PbS (P63mc)
functional: r2SCAN+rVV10
CBM effective mass: 0.23 m0
measured: PbS (halite, Fm-3m): electron mass 0.16 m_e (density-of-states)

Ca$_6$SbAs$_3$ (Cmc2$_1$)
functional: r2SCAN+rVV10
antimony electric field gradient (V$_{zz}$): 14.7 ×10²¹ V/m²
Sb-site field-gradient asymmetry parameter: 0.62
absolute value of eQV_zz/h at the antimony nucleus: 193 MHz
maximum antimony nuclear quadrupole resonance (NQR) frequency: 54.4 MHz

C20H28MgNa2O26 (C2/m)
functional: r2SCAN+rVV10
shear modulus μ: 7.5 GPa
Young modulus: 20.2 GPa
ν: 0.36
ρ: 1.77 g/cm³
bulk modulus B: 18.4 GPa
A$_U$: 27

hematophanite (Pb$_4$Fe$_3$O$_8$Cl)
functional: r2SCAN+U
chlorine electric field gradient (V$_{zz}$): 2.66 ×10²¹ V/m²
Cl-site field-gradient asymmetry parameter: 0.00
absolute value of eQV_zz/h at the chlorine nucleus: 5.26 MHz
maximum chlorine nuclear quadrupole resonance (NQR) frequency: 2.63 MHz

LaCoF$_5$ (C2/c)
functional: r2SCAN+U
2p-projected electron count per F site in the occupied bands: 5.6
occupied F 2p band center relative to the valence band maximum: -3.76 eV

Ti2NbMo3 (Imma)
functional: r2SCAN
absorptive part of the interband relative permittivity at 0.5 eV: 120
absorptive part of the interband relative permittivity at 0.75 eV: 49
absorptive part of the interband relative permittivity at 1 eV: 30
absorptive part of the interband relative permittivity at 1.25 eV: 28
absorptive part of the interband relative permittivity at 1.5 eV: 17
absorptive part of the interband relative permittivity at 2 eV: 18

SmH$_2$ (Fm-3m)
functional: r2SCAN
free-carrier plasma energy without interband screening: 4.51 eV
lowest plasmon energy: 1.58 eV
interband absorption onset energy: 1.95 eV
width of the transparency window above the plasmon: 0.37 eV
solar absorptance of an opaque sample: 53 %
luminous transmittance T$_{lum}$ for a 10 nm thin film: 64 %

Sc$_2$Rh$_5$InSi$_2$ (P4/mbm)
functional: r2SCAN
heat of formation: -1.0 eV per atom

KNiAsF$_6$ (P3)
functional: r2SCAN+U
net magnetization: 0.17 T

Fe$_5$Co (Cmmm)
functional: r2SCAN
net magnetization: 2.53 T
spin polarization ratio at the Fermi level: -53 %

AuGeS (Amm2)
functional: r2SCAN
reflectance dip wavelength: 620 nm
reflectance at the dip: 23 %

SrCo$_3$Si$_7$ (R-3c)
functional: r2SCAN
optical dielectric constant (real part, 633 nm): 15
Im(ε) at 633 nm: 21